Simulation summary

We ran r2SCAN+rVV10 on Sc2Te3 [Fddd] and found that its compression modulus is 42 GPa.
When monoclinic CaMgO6SrTe [Pc, monoclinic] is calculated with DFT-r2SCAN, the compression modulus is 135 GPa.